Within r²SCAN, the (10-10) surface of barium copper phosphide Ba2Cu6P3 in P-62m, hexagonal (20.0-Å-thick slab) (remark: doubtful: the cells may differ in a second way, such as a distortion that only some of them made, so their differences needn't come from the stated change) is found to have a D(E) averaged from about 0.2 eV below to about 0.2 eV above E_F of 0.199 states/eV per atom.
The (11-20) surface of niobium germanide Nb10Ge7 in P-31m, trigonal (7.8-Å-thick slab) was studied in r2SCAN+rVV10, where its D(E) averaged from about 0.2 eV below to about 0.2 eV above E_F equals 0.550 states/eV per atom.
A (110) film of Ir2Co2NiAl5 (about 8 Å thick ({101} on the underlying tetragonal axes)) was studied in PBEsol+SOC, where its D(E) averaged from about 0.2 eV below to about 0.2 eV above E_F equals 0.605 states/eV per atom.
Within mTASK, a (11-20) surface slab of Sc2SiS (slab thickness ca. 7 Å, Miller indices {110} referred to the underlying cubic lattice) is found to have a D(E) averaged from about 0.2 eV below to about 0.2 eV above E_F of 0.308 states/eV per atom.
Within HISS+SOC, the (010) surface of molybdenum carbide Mo2C in Pnnm, orthorhombic (5.2-Å-thick slab) is found to have a D(E) averaged from about 0.2 eV below to about 0.2 eV above E_F of 0.607 states/eV per atom.
Within EV93, Co3Pt4Ni intermetallic in I4/mmm, tetragonal is found to have a D(E) averaged from about 0.2 eV below to about 0.2 eV above E_F of 1.082 states/eV per atom, a spin polarization ratio near the Fermi energy of -65.33 % and a max. atomic spin moment m_s of 2.009 Bohr magnetons.
Within r²SCAN, WFePt2 intermetallic in P4/mmm, tetragonal is found to have a D(E) averaged from about 0.2 eV below to about 0.2 eV above E_F of 0.481 states/eV per atom, a ⟨v_F⟩ of 5.338 10⁵ m/s, a spin polarization ratio near the Fermi energy of -27.67 % and a max. atomic spin moment m_s of 3.286 Bohr magnetons.
The (11-20) surface of Ta4CN3 in P-6m2, hexagonal (4.4-Å-thick slab) was studied in HSE06, where its D(E) averaged from about 0.2 eV below to about 0.2 eV above E_F equals 0.719 states/eV per atom.
Within HSEsol, the (10-11) surface of calcium sulfide Ca4S3 in R-3m, rhombohedral (10.2-Å-thick slab) is found to have a D(E) averaged from about 0.2 eV below to about 0.2 eV above E_F of 0.232 states/eV per atom.
The (100) surface of UFe4Sn2 in P42/mnm (10.6 Å film) was studied in r²SCAN (remark: doubtful), where its D(E) averaged from about 0.2 eV below to about 0.2 eV above E_F equals 0.857 states/eV per atom, its spin polarization ratio near the Fermi energy equals -36.44 % and its max. atomic spin moment m_s equals 2.932 Bohr magnetons.
The (100) surface of calcium palladium gallium germanide CaPdGa2Ge in I4mm, tetragonal (6.2-Å-thick slab) was studied in LDA, where its D(E) averaged from about 0.2 eV below to about 0.2 eV above E_F equals 0.528 states/eV per atom.
Within r²SCAN, the (110) surface of Ga2GeBi in I-42d, tetragonal (4.2-Å-thick slab) is found to have a D(E) averaged from about 0.2 eV below to about 0.2 eV above E_F of 0.217 states/eV per atom.